Hf6RuSb2 in #189 by r2SCAN => total magnetic moment per atom 0.0 μB/atom
HfSi8N12 in #11 by r2SCAN => atomic volume 11 A^3/atom